Computed values

Within SevenNet-0 (machine-learned potential), Ga$_{3}$InAs$_{2}$Sb$_{2}$ (Cmm2, no. 35) (biaxially strained by -1% in the (001) plane) (remark: without LO-TO splitting) is found to have a top optical phonon of 198 cm-1.

Within MACE-MPA-0 (machine-learned potential), AuAgGa2 (Fm-3m) is found to have a volume of 18.2 Å³/atom.

Within r²SCAN, thenardite-type disilver sulfate (-3% biaxial (100) strain at constant perpendicular cell length) is found to have a mean distance to the nearest neighbour of 1.705 Å, a shortest distance from S to its first shell of neighbours of 1.477 Å and a longest distance from S to its first shell of neighbours of 1.477 Å.

NbTa$_{2}$N$_{3}$ (Imm2, no. 44) was studied in PBE, where its density of states within about 0.4 eV of the Fermi level equals 0.119 states/eV per atom.